An H atom (neighbours Zn at 1.80 Å (which has 4 O), In at 2.04 Å (5 O); nearest O at 2.31 and 2.46 Å) at interstitial H (charge 0; as H on metal; nearest metals Zn at 1.8 Å, In at 2.0 Å, Zn at 3.1 Å, In at 3.1 Å and Zn at 3.1 Å) in amorphous In-Ga-Zn oxide (In:Ga:Zn = 4:2:3) was studied in HSE06 on r2SCAN geometries (remark: a learned potential made the glass; the structure isn't a minimum in HSE06; this form is never the stable one in HSE06), where its s-like net spin within the atom's PAW radius equals 0.182 electrons. An O atom (neighbours Ga at 1.82 Å (which has 5 O), Ga at 1.85 Å (4 O), Zn at 2.14 Å (4 O); 1.62 Å from the defect) at an O vacancy holding one H (charge 0; as H on metal; the missing O was bonded to 2 Ga and 2 Zn; nearest metals Zn at 1.8 Å, Ga at 1.9 Å, Zn at 2.2 Å, Ga at 2.3 Å and Ga at 3.2 Å) in amorphous Ga-Zn oxide (Ga:Zn = 5:1) was studied in HSE06 on r2SCAN geometries (remark: a learned potential made the glass; this form is never the stable one in HSE06), where its s-like net spin within the atom's PAW radius equals 0.005 electrons and its atomic p spin population (PAW sphere) equals 0.101 electrons.